First-principles data

Within PBEsol, the band of the Si-O stretch of OH bonded to Si (the lower in wavenumber of 2 such; one mode per cell) at the reacting site after the step O-H* + SiMe3(NMe2) → O-SiMe2(NMe2)* + CH4 on amorphous SiO<sub>2</sub> surface carrying 4.1 × 10¹⁴ OH/cm² (1.5 nm² cell) (remark: such values missed their lab check in r2SCAN+rVV10; one small patch, and a learned potential made the glass; the product may have lower forms) is found to have a harmonic frequency of 925 cm^-1.
The band of the bend of OH bonded to Ga and Mo (one mode per cell) at the reacting site before the step O-H* + O-MoO2Cl* → (O)2MoO2* + HCl (earlier: MoO2Cl2 binds at O-H and loses Cl as HCl) on amorphous InGaZnO<sub>4</sub> surface carrying 6.9 × 10¹⁴ OH/cm² (1.2 nm² cell) was studied in rev-vdW-DF2 (remark: such values missed their lab check in r2SCAN+rVV10; one small patch, and a learned potential made the glass), where its harmonic frequency equals 878 cm^-1.
Within rev-vdW-DF2, the band of the bend of SiH bonded to three Si (8 modes per cell) beside the reacting site before the step SiCl4(g) → SiCl3* + Cl* (at two bonded surface atoms (bare Si and bare Si)) on H/Si(110) (H-capped everywhere but the reacting site) (1.3 nm² cell) is found to have an intensity-weighted mean harmonic frequency of 603 cm^-1.